Mg2SeS in Pca21, 2 + 2 superlattice | hybrid DFT (HSE06) | average distance between S and its 4 nearest neighbours: 2.458 Å
ordered IrSnSe0.5S0.5 in #2, 4 + 4 superlattice | hybrid DFT (HSE06) | average distance between S and its 4 nearest neighbours: 2.442 Å